DFT results

optB88-vdW predicts that Ti4N4At3Br in Fmm2, No. 42 (remark: doubtful: it includes the strain energy of another functional's geometry) has a formation enthalpy of -1.4 eV per atom.